Simulation summary

| Crystal | Method | Remark | Result |
|---|---|---|---|
| orthorhombic Cu2GeTe3 (010)/tetragonal InGaSb2 (001) [zincblende (100)] stack | r2SCAN+rVV10 | this method failed a lab check: work of separation | work of separation 0.57 J/m² |
| orthorhombic CdP2 (100)/trigonal Te (10-10) stack | r2SCAN+rVV10 | - | work of separation 0.43 J/m²; shortest distance across 2.99 Å; interface dipole 0.02 eV |
| trigonal Sb2Te (0001)/cubic MnSe (100) stack | r2SCAN+rVV10 | this method failed a lab check: work of separation | work of separation 0.46 J/m² |
| Al3Sc (111)/SiC (10−10) (4H type) stack | r2SCAN+rVV10 | this method failed its lab check | work of separation 3.04 J/m²; work of adhesion (at most twice the metal's surface energy) 3.00 J/m²; contact angle 0 degrees |